DFT results

Calculations on the (010) face of ScGaS<sub>3</sub> (Cmc2<sub>1</sub>) with HSE06, with the vacuum from r²SCAN+rVV10 yield an ionisation energy by HSE06 at the most stable face of 7.14 eV and an electron affinity by HSE06 of 4.48 eV.